formula  symmetry  system  method  remark  result
hexagonal Ga1 N1  P6₃mc  N vacancy at the a-type threading edge dislocation, Burgers vector 1/3⟨11-20⟩, line along [0001], glide plane (1-100), core structure: 5/7 ring, one defect per 10.4 Å of line  HSE06 on r2SCAN geometries  the same calculation in r2SCAN missed its lab check in Si  binding energy to the dislocation (positive if they attract, charge +1) 2.58 eV
cubic Cu  Fm3̄m  vanadium replacing copper at the pure edge (1/2)⟨110⟩ dislocation, Burgers vector 1/2⟨110⟩, line along ⟨112⟩, glide plane (111), one defect per 8.7 Å of line  RPBE on PBEsol geometries  the same calculation in r2SCAN missed its lab check  binding energy to the dislocation (positive if they attract) 0.09 eV
cubic Ge  Fd3̄m  substitutional C on the Ge site at the 90° Shockley partial dislocation, Burgers vector 1/6⟨112⟩, line along ⟨110⟩, glide plane (111), core structure: glide set, with the double-period reconstruction, one defect per 16.1 Å of line  r2SCAN  this method missed its lab check in Si  binding energy to the dislocation (positive if they attract, charge 0) 0.78 eV
cubic As1 Ga1  F4̄3m  Mn substituting for Ga at the As core of a 30° Shockley partial, Burgers vector 1/6⟨112⟩, line along ⟨110⟩, glide plane (111), core structure: glide set, with its core atoms paired along the line, one defect per 16.0 Å of line  dielectric-dependent r2SCAN hybrid on r2SCAN geometries  the same calculation in r2SCAN missed its lab check in Si; includes the potential of a charged line, which depends on the cell  binding energy to the dislocation (positive if they attract, charge -1) 0.55 eV
cubic Rh  Fm3̄m  substitutional Pd (Rh site) at the 1/2⟨110⟩ dislocation of 60° character, Burgers vector 1/2⟨110⟩, line along ⟨110⟩, glide plane (111), one defect per 8.0 Å of line  PBEsol  the same calculation in r2SCAN missed its lab check in other metals  binding energy to the dislocation (positive if they attract) 0.22 eV
Ti  P63/mmc  Al on Ti's site at the prismatic ⟨a⟩ edge dislocation, Burgers vector 1/3⟨11-20⟩, line along [0001], glide plane (1-100), one defect per 9.2 Å of line  RPBE on PBEsol geometries  the same calculation in r2SCAN missed its lab check in other metals  binding energy to the dislocation (positive if they attract) 0.14 eV
hexagonal Ru  P6₃/mmc  Ru-site Ge at an ⟨a⟩ edge dislocation of the prismatic slip system, Burgers vector 1/3⟨11-20⟩, line along [0001], glide plane (1-100), one defect per 8.5 Å of line  r2SCAN on PBEsol geometries  this method missed its lab check in other metals  binding energy to the dislocation (positive if they attract) 1.32 eV
cubic Ni  Fm3̄m  magnesium replacing nickel at the pure edge (1/2)⟨110⟩ dislocation, Burgers vector 1/2⟨110⟩, line along ⟨112⟩, glide plane (111), one defect per 8.7 Å of line  r2SCAN on RPBE geometries  this method missed its lab check  binding energy to the dislocation (positive if they attract) 0.53 eV
cubic Si  Fd3̄m  boron interstitial at the Lomer edge dislocation, Burgers vector 1/2⟨110⟩, line along ⟨110⟩, glide plane (001), core structure: 5/7 ring, one defect per 15.4 Å of line  dielectric-dependent r2SCAN hybrid on r2SCAN geometries  the same calculation in r2SCAN missed its lab check; the crystal between the cell's cores is strongly sheared  binding energy to the dislocation (positive if they attract, Fermi level at mid-gap, charge -1 at the core and +1 in the bulk) 1.77 eV
cubic Mo  Im3̄m  tungsten on the molybdenum site at a pure edge dislocation with Burgers vector along ⟨100⟩, Burgers vector ⟨100⟩, line along ⟨011⟩, glide plane (011), one defect per 8.9 Å of line  r2SCAN on PBEsol geometries  this method missed its lab check in other metals; only the best place tried, as it's hardly bound or is repelled  binding energy to the dislocation (positive if they attract) -0.01 eV
cubic C  Fd3̄m  B substituting for C at the Lomer dislocation, Burgers vector 1/2⟨110⟩, line along ⟨110⟩, glide plane (001), core structure: 5/7 ring, one defect per 10.1 Å of line  dielectric-dependent r2SCAN hybrid on r2SCAN geometries  the same calculation in r2SCAN missed its lab check in Si; the crystal between the cell's cores is strongly sheared  binding energy to the dislocation (positive if they attract, charge -1) 1.64 eV
cubic Ir  Fm3̄m  phosphorus replacing iridium at the pure edge (1/2)⟨110⟩ dislocation, Burgers vector 1/2⟨110⟩, line along ⟨112⟩, glide plane (111), one defect per 9.4 Å of line  RPBE on PBEsol geometries  the same calculation in r2SCAN missed its lab check in other metals  binding energy to the dislocation (positive if they attract) 2.97 eV
cubic W  Im3̄m  bismuth replacing tungsten at the pure edge (1/2)⟨111⟩ dislocation, Burgers vector 1/2⟨111⟩, line along ⟨112⟩, glide plane (110), one defect per 7.7 Å of line  PBEsol  the same calculation in r2SCAN missed its lab check  binding energy to the dislocation (positive if they attract) 2.49 eV
hexagonal C1 Si1  P6₃mc  O_C at the Si-core 90° Shockley partial in the basal plane, 4H polytype, Burgers vector 1/3⟨1-100⟩, line along ⟨11-20⟩, glide plane (0001), core structure: glide set, with the double-period reconstruction, one defect per 12.3 Å of line  HSE06 on r2SCAN geometries  the same calculation in r2SCAN missed its lab check in Si  binding energy to the dislocation (positive if they attract, Fermi level 0.6 eV above the valence band) 0.84 eV; binding energy to the dislocation (positive if they attract, Fermi level 2.91 eV above the valence band) 2.17 eV
Al  Fm-3m  Ru on Al's site at the 1/2⟨110⟩ 60° dislocation, Burgers vector 1/2⟨110⟩, line along ⟨110⟩, glide plane (111), one defect per 8.5 Å of line  RPBE on PBEsol geometries  the same calculation in r2SCAN missed its lab check  binding energy to the dislocation (positive if they attract) 0.24 eV
CdTe  F-43m  interstitial Cl at the Cd core of the 30° Shockley partial, Burgers vector 1/6⟨112⟩, line along ⟨110⟩, glide plane (111), core structure: glide set, unreconstructed, one defect per 18.5 Å of line  r2SCAN  this method missed its lab check in Si; includes the potential of a charged line, which depends on the cell  binding energy to the dislocation (positive if they attract, Fermi level 0.36 eV above the valence band) 1.35 eV; binding energy to the dislocation (positive if they attract, Fermi level 1.12 eV above the valence band) 1.45 eV
InP  F-43m  Be on In's site at the P core of the 90° Shockley partial, Burgers vector 1/6⟨112⟩, line along ⟨110⟩, glide plane (111), core structure: glide set, with the double-period reconstruction, one defect per 16.7 Å of line  r2SCAN  this method missed its lab check in Si; includes the potential of a charged line, which depends on the cell  binding energy to the dislocation (positive if they attract, charge -1) 0.49 eV
cubic Ga1 P1  F4̄3m  Zn_Ga at the Ga core of the 90° Shockley partial dislocation, Burgers vector 1/6⟨112⟩, line along ⟨110⟩, glide plane (111), core structure: glide set, with the double-period reconstruction, one defect per 15.4 Å of line  dielectric-dependent r2SCAN hybrid on r2SCAN geometries  the same calculation in r2SCAN missed its lab check in Si; only the best place tried, as it's hardly bound or is repelled; includes the potential of a charged line, which depends on the cell  binding energy to the dislocation (positive if they attract, Fermi level at mid-gap, charge +1 at the core and -1 in the bulk) 0.01 eV